Computed values

a substrate-free HfO2 film 6 cation layers thick, cut parallel to the (100) plane of the antipolar Pbca crystal (indexed in a 10.0 × 5.2 × 5.0 Å basis, double-sided NH3 adsorption, 2 per side per 26 Å² cell) was studied in HSE06 on r²SCAN+rVV10 geometries (remark: not checked against measurements; sensitive to the arrangement of H; the k-mesh can miss a band edge), where its two-surface average ionization energy (IE) equals 5.47 eV.
Within one-shot HSE06 on r²SCAN+rVV10 orbitals and geometries, a freestanding (001)-oriented tetragonal Hf0.5Zr0.5O2 (P42/nmc) thin film with a thickness of 2 cation layers (indexed on a 3.6 × 3.6 × 5.2 Å cell, Hf and Zr in alternate planes, in-plane lattice relaxed, with areas as cut, bare, held to its symmetry) (remark: this method missed its lab check; keeps its phase only while its symmetry is held; the k-mesh can miss a band edge) is found to have an ionization energy from the bulk VBM averaged over both surfaces of 8.72 eV.